Calculated properties

Calculations on RuO4 adsorbed on α-quartz SiO2(0001) with 9.7 geminal silanols per nm² (coverage 0.70 per nm², intact) with ωB97M-V//r²SCAN+rVV10 (remark: the same calculation in r2SCAN+rVV10 missed its lab check) yield an adsorption energy (negative if bound) of -0.37 eV.